Calculated properties

crystal	system	method	remark	shortest bond length Si-Co [Å]	longest bond length Si-Co [Å]	bond length Si-Si [Å]	bond length Si-N (to the adsorbate) [Å]
bare CoSi2(111), ending in a Si-Co-Si trilayer	surface Si atom (bonded to 3 Co and Si, and to N of the adsorbate; 0.3 Å above the adsorbate-free surface's top heavy atom; one of 2 alike) beside reacted Ta(NMe2)5 (split into C8H24N4Ta (on Co and Si) and C2H6N (on Si)), coverage 0.91 per nm²	r2SCAN+rVV10	other products may be lower	2.27	2.39	2.55	1.88